{"compound": "ordered Mg0.5Zn0.5Se(11-20)", "space_group": "P3m1, No. 156", "system": "8.2 Å slab", "method": "LDA", "remark": "doubtful: it includes the strain energy of another functional's geometry", "surface energy [J/m2]": 0.48}
{"compound": "low quartz (SiO2)", "system": "(0001)-oriented surface, 5.5 Å slab", "method": "PBEsol", "remark": "doubtful: it includes the strain energy of another functional's geometry", "surface energy [J/m2]": 2.34, "measured": "SiO2 (quartz, P3121): mean surface energy = 0.78 J/m² (powder)"}
{"compound": "YNbO4(001)", "space_group": "P2_1, No. 4", "system": "15.8 Å slab", "method": "MACE-MPA-0+D3(BJ) (machine-learned potential)", "surface energy [J/m2]": 2.13}
{"compound": "NiCuAl(110)", "space_group": "I4mm, No. 107", "system": "10.3 Å slab", "method": "r2SCAN", "remark": "doubtful: it includes the strain energy of another functional's geometry", "surface energy [J/m2]": 1.61}
{"compound": "delta-Al3Ni2(10-10)", "system": "3.5 Å slab", "method": "SevenNet-0 (machine-learned potential)", "surface energy [J/m2]": 1.87}
{"compound": "rock-salt MgO(001)", "system": "12.6 Å slab", "method": "PBE+D3", "remark": "doubtful: it includes the strain energy of another functional's geometry", "surface energy [J/m2]": 1.39, "measured": "surface energy = 1.2 J/m² ((001) face, extrapolated to 0 K, cleavage or contact angle)"}
{"compound": "rutile VO2", "space_group": "P42/mnm", "system": "(100) surface, 13.6 Å film", "method": "revPBE", "remark": "doubtful: it includes the strain energy of another functional's geometry", "surface energy [J/m2]": 0.39}
{"compound": "GePb3C3Sn(11-20)", "space_group": "P3m1, No. 156", "system": "3.9 Å slab", "method": "PBEsol", "surface energy [J/m2]": 0.72}
{"compound": "C16 Al2Cu(101)", "system": "9.4 Å slab", "method": "EAM (force field)", "surface energy [J/m2]": 1.19}
{"compound": "FeB-type TiSi(100)", "system": "9.7 Å slab", "method": "PET-OMat-S (machine-learned potential)", "surface energy [J/m2]": 2.27}
{"compound": "AlCu(11-20)", "space_group": "R-3m, No. 166", "system": "9.6 Å slab", "method": "PBE", "remark": "doubtful: it includes the strain energy of another functional's geometry", "surface energy [J/m2]": 1.09}
{"compound": "TlVO3(010)", "space_group": "Pbcm, No. 57", "system": "16.4 Å slab", "method": "PET-MAD-S 1.6 (machine-learned potential)", "surface energy [J/m2]": 0.27}
{"compound": "Ga3As2Sb", "space_group": "I-4m2", "system": "(100) surface, 8.2 Å film", "method": "PBE", "remark": "doubtful: it includes the strain energy of another functional's geometry", "surface energy [J/m2]": 0.51}
{"compound": "CuSe2(100)", "space_group": "Pnnm, No. 58", "system": "5.1 Å slab", "method": "r2SCAN", "remark": "doubtful: it includes the strain energy of another functional's geometry", "surface energy [J/m2]": 0.46}
{"compound": "TaNbN2", "space_group": "Amm2", "system": "(100) surface, 13.3 Å film", "method": "PET-OMat-S (machine-learned potential)", "surface energy [J/m2]": 2.67}
{"compound": "Mg3Au(0001)", "space_group": "P6_3/mmc, No. 194", "system": "12.8 Å slab", "method": "PBE", "surface energy [J/m2]": 0.87}